Computed values

We ran HSE06 hybrid DFT on Cu on Ge's site in zinc-blende GeSi (space group F-43m) (ordered model, charge -1) (remark: rough, as its electronic state depends on the k-points) and found that its distance between Cu and its 4 nearest Si neighbours is 2.29 Å.